First-principles data

r2SCAN run on Zn- and Mo-codoped o-ZrO2 (Pca2₁), Zn at 3.12% and Mo at 3.12% of the cation sublattice, 0 GPa, Zr30ZnMoO64 quasirandom supercell, single configuration, single domain, 1-axis on the long axis, 3-axis on the polarization vector as defined from cubic fluorite (remark: not checked against measurements) finished: stiffness matrix element C11 = 268 GPa, stiffness matrix element C22 = 354 GPa, stiffness matrix element C33 = 357 GPa, stiffness matrix element C23 = 109 GPa, stiffness matrix element C13 = 68 GPa, stiffness matrix element C12 = 92 GPa
r2SCAN run on wurtzite-type GaN with lithium substituted on 2.08% and zirconium on 4.17% of the cation sites, fully relaxed, single Ga45Zr2LiN48 SQS, single domain (remark: not checked against measurements) finished: stiffness matrix element C11 = 337 GPa, stiffness matrix element C12 = 130 GPa, stiffness matrix element C13 = 99 GPa, stiffness matrix element C33 = 357 GPa, stiffness matrix element C44 = 91 GPa
r2SCAN run on wurtzite GaN with 8.33% In on the cation sublattice, (0001) film, biaxial strain ε = -2%, one Ga44In4N48 quasirandom cell, no domain walls (remark: not checked against measurements) finished: stiffness matrix element C11 = 377 GPa, stiffness matrix element C12 = 160 GPa, stiffness matrix element C13 = 105 GPa, stiffness matrix element C33 = 420 GPa, stiffness matrix element C44 = 88 GPa
LDA run on wurtzite-type GaN with zinc substituted on 16.7% and germanium on 16.7% of the cation sites, fully relaxed, single Ga32Zn8Ge8N48 SQS, single domain (remark: not checked against measurements) finished: stiffness matrix element C11 = 346 GPa, stiffness matrix element C12 = 134 GPa, stiffness matrix element C13 = 100 GPa, stiffness matrix element C33 = 388 GPa, stiffness matrix element C44 = 90 GPa
r2SCAN run on polar orthorhombic (Pca21) ZrO2 with Sr on 6.25% of the cation sites and compensating vacancies on 3.12% of the O sites, stress-free, one quasi-random Zr30Sr2O62 cell, single domain, axis 1 the long one and 3 along the polarization as counted from fluorite (remark: not checked against measurements) finished: stiffness matrix element C11 = 319 GPa, stiffness matrix element C22 = 335 GPa, stiffness matrix element C33 = 343 GPa, stiffness matrix element C23 = 112 GPa, stiffness matrix element C13 = 100 GPa, stiffness matrix element C12 = 124 GPa
r2SCAN+rVV10 run on polar orthorhombic (Pca21) Hf0.5Zr0.5O2 with Sc on 6.25% of the cation sites and compensating vacancies on 1.56% of the O sites, (111) film at -2% biaxial strain, one quasi-random Hf15Zr15Sc2O63 cell, single domain, axis 1 the long one and 3 along the polarization as counted from fluorite (remark: not checked against measurements) finished: stiffness matrix element C11 = 422 GPa, stiffness matrix element C22 = 408 GPa, stiffness matrix element C33 = 400 GPa, stiffness matrix element C23 = 141 GPa, stiffness matrix element C13 = 140 GPa, stiffness matrix element C12 = 181 GPa
r2SCAN run on wurtzite GaN with Zn on 16.7% of the cation sites and Hf on 16.7% of the cation sites, stress-free, one quasi-random Ga32Zn8Hf8N48 cell, single domain (remark: not checked against measurements) finished: stiffness matrix element C11 = 296 GPa, stiffness matrix element C12 = 133 GPa, stiffness matrix element C13 = 112 GPa, stiffness matrix element C33 = 274 GPa, stiffness matrix element C44 = 78 GPa
r2SCAN run on polar orthorhombic ZrO2 (space group 29) with cation-site Y at 6.25% and compensating O vacancies on 1.56% of the O sublattice, (111)-oriented film, ε = +2% (biaxial), one Zr30Y2O63 special quasirandom structure, monodomain, x1 along the long cell axis, x3 along P referenced to fluorite (remark: not checked against measurements) finished: stiffness matrix element C11 = 253 GPa, stiffness matrix element C22 = 353 GPa, stiffness matrix element C33 = 358 GPa, stiffness matrix element C23 = 108 GPa, stiffness matrix element C13 = 67 GPa, stiffness matrix element C12 = 87 GPa